Within HSE06 on r2SCAN geometries, a Zn atom (bonded to 4 O; 3.96 Å from the defect) at an O vacancy holding one H (charge +1; as H on metal; the missing O was bonded to 2 Ga and 1 Zn; nearest metals Ga at 1.7 Å, Ga at 1.8 Å, Zn at 3.4 Å, Ga at 3.9 Å and In at 3.9 Å) in low-density amorphous InGaZnO4 (5.24 g/cm³) (remark: such values missed their lab check; a learned potential made the glass) is found to have a ⁶⁷Zn quadrupole coupling constant (C_Q) of 27.9 MHz.